1. the aqueous cleavage of the Ge-Si bond of GeH(SiH3)2-SiH3 (a cluster model of SiGe) by OH⁻, 3 further explicit waters, etchant at 1 mol/L, direct path with no adduct: r²SCAN-D4/SMD//B3LYP-D4 (remark: this method missed its lab check; ωB97M-V's barriers for Ge and SiGe are far above those from measured etch rates) effective activation Gibbs energy at 25 °C (maximum rise above the lowest preceding minimum, reactants included) 132.3 kJ/mol, log10 of the Eyring rate constant per bond (s⁻¹) at 25 °C and 1 M etchant -10.4
2. model native oxide of W: a-WO<sub>3</sub>, 4.1 OH nm⁻², bis(ethylcyclopentadienyl)ruthenium adsorbed on a full inhibitor layer of trimethoxy(propyl)silane (bound by Si(nPr)(OMe)3 + H* → SiC5H13O2* + CH4O; 2.0 per nm²), 1.46 nm² periodic slab, gas held at 10 Pa: transition-state theory on rev-vdW-DF2//r²SCAN+rVV10 (remark: not checked against measurements; one patch of a glass that a learned potential made; with estimated vibrations) log10 θ<sub>mol</sub>,eq (fractional, non-reactive) at 250 °C -7.9
3. alpha-quartz germanium oxide (P3<sub>1</sub>21, no. 152), interstitial hydrogen, charge 0, spin 1/2, about C1 symmetry, nucleus: Ge with 3 O at 1.78 to 1.82 Å, with the most spin: HSE06 (remark: this charge is never the stable one; the isotropic part lacks core polarization) ⁷³Ge A-tensor principal component with the smallest absolute value -800 MHz, germanium-73 hyperfine tensor eigenvalue with the middle absolute value -802 MHz, principal ⁷³Ge HFCC of greatest magnitude -850 MHz
4. elementary step MoCl<sub>4</sub>* → MoCl<sub>3</sub>* + Cl* on Cl-covered Mo(110) with 5.3 preadsorbed Cl atoms per nm², 1.12 nm² surface supercell: harmonic transition-state theory on optB88-vdW//rev-vdW-DF2 (remark: the same calculation in rev-vdW-DF2 missed its lab check on clean surfaces' barriers; the layer rearranges into a higher form than its reference, and a lower one may exist; may be too fast, as any rise to the separated fragments isn't counted; further bonds break past the saddle) log10 of the reactive uptake coefficient at 300 °C, excluding site blocking by the layer 0.0